Crystal  Symmetry  Theory  Result
monoclinic AsS2  P21  r²SCAN+rVV10  hole effective mass along b 0.49 mₑ; mh* (14° from c*) 1.4 mₑ; hole effective mass at 14 degrees from the crystallographic a direction 3.2 mₑ
LiNpBr6  R-3  r²SCAN+rVV10  effective mass of holes in the a–b plane 6.1 mₑ
monoclinic LiCaMnF6  C2/c  r²SCAN+U  hole effective mass along b 10 mₑ; hole effective mass along a direction 5° from [10−1] 12 mₑ
C13H18N2O7  P1  r²SCAN+rVV10  hole effective mass along a direction 18° from [10−1] 6.7 mₑ; hole effective mass along a direction 8° from [101] 12 mₑ
RbLi2InBr6  R-3  r²SCAN+rVV10  effective mass of holes in the a–b plane 1.3 mₑ
trigonal BaAlIO6  P312  r2SCAN  effective mass of holes in the a–b plane 6.3 mₑ; hole eff. mass (c direction) 4.4 mₑ
orthorhombic Cu2MgO4  Cmcm  r2SCAN  hole effective mass along b 1.6 mₑ; hole eff. mass (c direction) 2.5 mₑ; a-axis hole effective mass 2.8 mₑ
triclinic C16H12O2S  P-1  r²SCAN+rVV10  a-axis hole effective mass 3.1 mₑ
triclinic MgFeAlCr3O8  P1  r²SCAN+U  hole effective mass at 9 degrees from the crystallographic a direction 12 mₑ
tetragonal RbLi2SeCl  I4mm  r²SCAN+rVV10  effective mass of holes in the a–b plane 1.2 mₑ
orthorhombic Ba(OH)I  Pnma  r²SCAN+rVV10  a-axis hole effective mass 1.3 mₑ; hole effective mass along b 1.9 mₑ; hole eff. mass (c direction) 2.7 mₑ
AcBeGaO4  I-4  r2SCAN  effective mass of holes in the a–b plane 1.6 mₑ; hole eff. mass (c direction) 2.5 mₑ
orthorhombic Cs2Se5  P212121  r²SCAN+rVV10  a-axis hole effective mass 2.1 mₑ; hole effective mass along b 3.1 mₑ; hole eff. mass (c direction) 11 mₑ
orthorhombic K2Au(IO3)5  Cmc21  r2SCAN  a-axis hole effective mass 2.9 mₑ; hole effective mass along b 7.7 mₑ; hole eff. mass (c direction) 12 mₑ
rhombohedral Ag2Ta4O11  R-3c  r2SCAN  effective mass of holes in the a–b plane 7.0 mₑ; hole eff. mass (c direction) 2.5 mₑ
pyroxmangite (MnSiO3)  P-1  r²SCAN+U  hole effective mass at 6 degrees from the crystallographic a direction 3.2 mₑ; hole mass 7° off the (010) normal 32 mₑ
trigonal Ba3SnGe2O8  P-3m1  r2SCAN  effective mass of holes in the a–b plane 1.7 mₑ; hole eff. mass (c direction) 7.4 mₑ
monoclinic C14H12N2S4  P21/c  r²SCAN+rVV10  hole effective mass along a direction 9° from [10−1] 13 mₑ; hole effective mass along b 18 mₑ; hole effective mass along a direction 19° from [101] 20 mₑ
monoclinic ordered Rb1.5Na0.5CeS3  C2/m  r²SCAN+rVV10  hole effective mass along b 2.7 mₑ; a-axis hole effective mass 2.9 mₑ; hole effective mass mh* normal to the (001) plane 8.5 mₑ
trigonal ordered K1.5Na0.5FeO4  P-3m1  r²SCAN+U  effective mass of holes in the a–b plane 11 mₑ; hole eff. mass (c direction) 22 mₑ
monoclinic YB12H12  C2/c  r2SCAN  a-axis hole effective mass 2.4 mₑ; hole effective mass along b 28 mₑ
monoclinic Cs2DyTmSe4  P2/m  r²SCAN+rVV10  a-axis hole effective mass 0.50 mₑ; hole effective mass along b 0.50 mₑ; hole effective mass mh* normal to the (001) plane 3.9 mₑ
orthorhombic UGeTe4  Cmc21  r²SCAN+rVV10  a-axis hole effective mass 1.5 mₑ
RbO2  Immm  r2SCAN  hole eff. mass (c direction) 2.5 mₑ; hole effective mass along b 3.8 mₑ; a-axis hole effective mass 9.9 mₑ